DFT results

When neutral silicon on the gold site in AuPd₂Si₄ (R3̄m) (28-atom host supercell, chemical potentials taken from the elemental phases) is calculated with TPSS (remark: doubtful: it includes the strain energy of another functional's geometry), the formation energy is 0.54 eV.